Simulation summary

formula	space group	theory	result
La3Pt7Ag2	R-3m	r2SCAN	states at the Fermi level per eV per atom of its element (La 5d) 0.57; states at the Fermi level per eV per atom of its element (La 4f) 0.076; states at the Fermi level per eV per atom of its element (Pt 5d) 0.34; states at the Fermi level per eV per atom of its element (Ag 4d) 0.055
Ga2Zn7Sc3	R-3m	r2SCAN	states at the Fermi level per eV per atom of its element (Sc 3d) 1.55; states at the Fermi level per eV per atom of its element (Zn 3d) 0.018; states at the Fermi level per eV per atom of its element (Ga 4s) 0.072; states at the Fermi level per eV per atom of its element (Ga 4p) 0.40
Pd8Y	I4/mmm	r2SCAN	states at the Fermi level per eV per atom of its element (Y 4d) 0.14; states at the Fermi level per eV per atom of its element (Pd 4d) 1.06
AlGa4Zn4	I4/mmm	r2SCAN	states at the Fermi level per eV per atom of its element (Zn 3d) 0.011; states at the Fermi level per eV per atom of its element (Ga 4s) 0.11; states at the Fermi level per eV per atom of its element (Ga 4p) 0.30; states at the Fermi level per eV per atom of its element (Al 3p) 0.22
Bi6AsO12	R-3	r2SCAN	states at the Fermi level per eV per atom of its element (Bi 6s) 0.27; states at the Fermi level per eV per atom of its element (Bi 6p) 0.095; states at the Fermi level per eV per atom of its element (As 4s) 0.002; states at the Fermi level per eV per atom of its element (As 4p) 0.015; states at the Fermi level per eV per atom of its element (O 2p) 0.56
Ru3FeLa4As4O4	P-42m	r2SCAN	states at the Fermi level per eV per atom of its element (La 5d) 0.056; states at the Fermi level per eV per atom of its element (La 4f) 0.015; states at the Fermi level per eV per atom of its element (Fe 3d) 0.47; states at the Fermi level per eV per atom of its element (Ru 4d) 0.40; states at the Fermi level per eV per atom of its element (As 4s) 0.002; states at the Fermi level per eV per atom of its element (As 4p) 0.11
Zn3Pt2Mg2	C2/m	r2SCAN	states at the Fermi level per eV per atom of its element (Pt 5d) 0.13; states at the Fermi level per eV per atom of its element (Zn 3d) 0.005
TaMo3B2C2	Amm2	r2SCAN	states at the Fermi level per eV per atom of its element (Ta 5d) 0.30; states at the Fermi level per eV per atom of its element (Mo 4d) 0.47; states at the Fermi level per eV per atom of its element (B 2p) 0.049; states at the Fermi level per eV per atom of its element (C 2p) 0.069